According to HSE06, hexagonal LuZn3N3 (P63/mmc) has an electronic contribution to the dielectric constant of 6.63, a lowest zone-center optical phonon frequency of 48 cm-1 and a highest phonon frequency at Γ with the non-analytical term correction of 632 cm-1.

At the r2SCANh level, orthorhombic ZnInAlO4 (Cmcm) shows an electronic contribution to the dielectric constant of 3.52, a lowest zone-center optical phonon frequency of 81 cm-1 and a highest phonon frequency at Γ with the non-analytical term correction of 877 cm-1.

According to r2SCANh, triclinic Hf3SnO8 (P1) has an electronic contribution to the dielectric constant of 4.26, a lowest zone-center optical phonon frequency of 104 cm-1 and a highest phonon frequency at Γ with the non-analytical term correction of 792 cm-1.

According to HSE06, on the structure from r2SCAN+U, monoclinic RbGdW2O8 (C2/c) has an electronic contribution to the dielectric constant of 3.93.